intermetallic CaRhSn in P-62m | r2SCAN | Ca 3d partial density of states at the Fermi level per eV per Ca atom 0.24 | Rh 4d partial density of states at the Fermi level per eV per Rh atom 0.45 | Sn 5s partial density of states at the Fermi level per eV per Sn atom 0.055 | Sn 5p partial density of states at the Fermi level per eV per Sn atom 0.54